Computed values

Q: What does r2SCAN+rVV10 give for the (10-10) surface plane of Rb2Se2 (space group P-62m, #189) (top layer Rb, then 2 Se, Rb and Rb2Se2, from the bulk band edges)?
A: The ionization energy is 3.77 eV.

Q: What does HSE06 give for the (010) surface of NiV2Te2O10 (space group P-1) (ending in Te over O, from the bulk band edges)?
A: The ionization energy is 7.63 eV.

Task: estimate the r2SCAN result for the (101) surface of MgCdSi2P4 (space group I-4) (ending in half a plane of P over Cd, from the bulk band edges).
Answer: ionization energy 5.31 eV

Task: estimate the HSE06 result for the (010) surface plane of ZnBeSe2 (space group Pmc21, #26) (top layer Se, then Be, from the bulk band edges).
Answer: ionization energy 6.34 eV

Task: estimate the r2SCAN+rVV10 result for the (110) surface of MgBeTe2 (space group I-42d) (ending in Te over MgBe, from the bulk band edges).
Answer: ionization energy 5.70 eV

Q: What does r2SCAN give for the (2-1-14) surface of SrIr2O6 (space group P-31m) (ending in SrO (out of SrIr2O2) over 2 O, Ir2O (out of SrIr2O2) and 2 O, from the bulk band edges)?
A: The ionization energy is 4.83 eV.

Task: estimate the r2SCAN result for the (010) surface plane of BaAl4S7 (space group Pmn21, #31) (top layer BaS3, then 2 Al, from the bulk band edges).
Answer: ionization energy 6.42 eV

Task: estimate the HSE06 result for the (110) surface plane of CuGaSeS (space group I212121, #24) (top layer CuGaSe2, then CuGaS2, from the bulk band edges).
Answer: ionization energy 5.79 eV

Task: estimate the HSE06 result for the (11-20) surface plane of Ba2EuTaO6 (space group R-3, #148) (top layer a half-occupied layer of O, then O, from the bulk band edges).
Answer: ionization energy 6.88 eV

Task: estimate the HSE06 result for the (011) surface plane of Na2CrO4·4H2O (space group P21/c, #14) (top layer H, then a half-occupied layer of O, a half-occupied layer of O, H, NaH2 and OH2, from the bulk band edges).
Answer: ionization energy 8.02 eV

Q: What does HSE06 give for the (130) surface plane of BaSrMgSbP (space group Cmc21, #36) (top layer Sr, then Mg, from the bulk band edges)?
A: The ionization energy is 3.16 eV.

Task: estimate the r2SCAN result for the (100) surface plane of 2-MnP4 (top layer P, then P and P, from the bulk band edges).
Answer: ionization energy 5.33 eV

Task: estimate the r2SCAN+rVV10 result for the (210) surface plane of pyrite-type MgTe2 (space group Pa-3, #205) (top layer a half-occupied layer of Mg, then Te, from the bulk band edges).
Answer: ionization energy 5.44 eV

Q: What does r2SCAN give for the (001) surface plane of ordered Ge0.25Si0.75 (space group P-4m2, #115) (top layer Si, then Si and Si, from the bulk band edges)?
A: The ionization energy is 4.99 eV.

Q: What does r2SCAN+rVV10 give for the (001) surface plane of α-HIO3 (top layer O, then O, from the bulk band edges)?
A: The ionization energy is 9.07 eV.

Q: What does HSE06 give for the (331) surface plane of cubic K2MnF6 (top layer a half-occupied layer of F, then a half-occupied layer of KF, a half-occupied layer of Mn, a half-occupied layer of KF, 2 F, a half-occupied layer of F and KF, from the bulk band edges)?
A: The ionization energy is 10.14 eV.

Q: What does HSE06 give for the (110) surface plane of GdCu2O4 (space group C2/c, #15) (top layer a half-occupied layer of Cu, then GdO, from the bulk band edges)?
A: The ionization energy is 6.12 eV.

Task: estimate the HSE06 result for the (10-10) surface of Cd5TeSe4 (space group P3m1) (ending in Cd5Te2Se3 over Cd5Se5, from the bulk band edges).
Answer: ionization energy 5.66 eV

Task: estimate the r2SCAN result for the (011) surface plane of monoclinic wolframite ScNbO4 (top layer O, then Sc, from the bulk band edges).
Answer: ionization energy 6.33 eV

Q: What does HSE06 give for the (0001) surface of Sr3MnSi2O8 (space group P-3m1) (ending in O over half a plane of Sr and Si, from the bulk band edges)?
A: The ionization energy is 5.96 eV.

Task: estimate the HSE06 result for the (110) surface plane of BiVSbO6 (space group C2/c, #15) (top layer VSb, then 4 O, from the bulk band edges).
Answer: ionization energy 6.24 eV

Q: What does r2SCAN give for the (213) surface plane of PrPS4 (space group I41/acd, #142) (top layer S (out of PS), then 2 S (out of Pr2S2), S (out of 3 S), 2 S (out of 3 S), 2 Pr (out of Pr2S2), P (out of PS) and P3S3, from the bulk band edges) (remark: 4f levels left out)?
A: The ionization energy is 6.71 eV.

Q: What does r2SCAN give for the (10-10) surface of BeO (space group P63/m) (ending in BeO over Be, from the bulk band edges)?
A: The ionization energy is 7.66 eV.

Task: estimate the HSE06 result for the (011) surface plane of alpha-PbO2-type ZnF2 (top layer F, then Zn, from the bulk band edges).
Answer: ionization energy 9.87 eV